Computed values

According to DFT (PBEsol), Co substituting for Ru in TiRu2Ni2Al3 (space group Amm2) (12.5% Co) has a N(E) within ~0.4 eV of EF of 0.475 states/eV per atom.